- SrAg₂SeTe [P3m1, #156], (101̄0)-plane biaxial strain: -1.5%: r2SCAN strain-induced change in total energy 2.898 meV per atom, ⟨σ_∥⟩ (tension positive) -1.137 GPa